Computed values

* tetragonal TaW (space group #129): PBEsol volume 16.6 Å³ per atom
* rhombohedral Y$_{2}$LuAlO$_{6}$ (space group #148), on the lattice of La2LuAlO6: r2SCAN mean distance to the nearest neighbour 2.049 Å, mean distance from the Y site to its 3 nearest neighbours 2.266 Å
* orthorhombic Al$_{2}$NP (space group #26), -1.5% uniaxial strain along [010]: r2SCAN theoretical smallest direct gap 1.248 eV
* orthorhombic ZnAlPO (space group #29): r2SCAN static dielectric constant 11.7